First-principles data

| crystal | method | density of states within about 0.4 eV of the Fermi energy [states/eV per atom] |
|---|---|---|
| inverse perovskite Sc3InN | r2SCAN+rVV10 | 0.461 |